Computed values

compound; space group; system; theory; remark; result; lab value
tetragonal AgCl(100) surface; P42/mnm; slab thickness = 10.6 Å; GGA-PBEsol; -; calculated minimum vertical band gap 1.239 eV; bulk AgCl (phase not stated): smallest direct gap = 5.46 eV (4.2 K, exciton peak plus binding energy, optical absorption)
tetragonal AgAlTe4Zn2; I-42m; -; vdW-DF-cx; -; "calculated largest spacing between adjacent energy levels near the Fermi level 1.182 eV; calculated gap between the highest occupied and lowest unoccupied levels 1.182 eV"; -
BaReF6; R-3m; (11-20) surface, 7.5 Å film; HSE; -; largest local magnetic moment (spin contribution) 1.759 Bohr magnetons; -
tetragonal AlAs4In3; P-4m2; neutral In self-interstitial, 32-atom supercell, referenced to the pure elements; TPSS; doubtful: it includes the strain energy of another functional's geometry; E_form 3.18 eV; -
tetragonal IrNb3Pt2(101) surface; P4/mmm; slab thickness = 10.9 Å; PET-OMat-S (machine-learned potential); -; specific surface energy 2.37 J/m2; -
cubic OScZr3; Pm-3m; substitutional Ti on the Sc site, 1/8 substitution; GGA-PBEsol; -; average DOS within approximately ±0.4 eV of the Fermi level 0.941 states/eV per atom; -
tetragonal MgSnTi2; P4/mmm; -; mTASK; -; average DOS within approximately ±0.4 eV of the Fermi level 0.727 states/eV per atom; -
cubic Mg2Si; Fm-3m; substitutional Zr on the Mg site, dopant: Zr, 6.25%; BEEF-vdW; doubtful: the moment doesn't fit the electron count, so bands are partly filled on this k-mesh; "total spin magnetic moment of the cell 1.481 Bohr magnetons; largest local magnetic moment (spin contribution) 0.414 Bohr magnetons"; -